{"formula": "Mg3HfTi2Ir3Ga3", "sg": "Imm2", "xc": "MACE-MPA-0+D3(BJ) (machine-learned potential)", "shear sound speed (polycrystalline) [km/s]": 2.397, "θD from the mean sound velocity [K]": 324.9}